Computed values

At the r2SCAN+rVV10 level, monoclinic Y2SiO5(10-1) with a 1T'-MoTe2(001) overlayer (remark: this method failed a lab check: work of separation) shows an interface separation energy of 0.35 J/m².